Calculated properties

With DFT (LDA), we obtain for CSi7 (#6) an average DOS within approximately ±0.2 eV of the Fermi level of 0.084 states/eV per atom.
Calculations on intermetallic TiVCu2 (#25) with DFT (r2SCAN) yield an average DOS within approximately ±0.2 eV of the Fermi level of 0.763 states/eV per atom and a mean Fermi speed of 3.364 10⁵ m/s.
With AM05, we obtain for NbTi3C4 (niobium titanium carbide) (#47) (+2.4% biaxial strain in the (001) plane, other dimensions held) (remark: doubtful: the k-mesh, or the interpolation on it, may be too coarse) an average DOS within approximately ±0.2 eV of the Fermi level of 0.257 states/eV per atom.
With DFT-PBE, we obtain for Zr5Al2C3 (R-3m) (on the lattice of Ti5Al2C3) an average DOS within approximately ±0.2 eV of the Fermi level of 0.515 states/eV per atom.